K2Li8TaNbO10 (P1), +0.8% biaxial strain in the (010) plane
functional: HSE06
computed Eg: 5.7 eV

tetragonal TaVO5 (I4mm, no. 107)
functional: PBE
computed Eg: 0.2 eV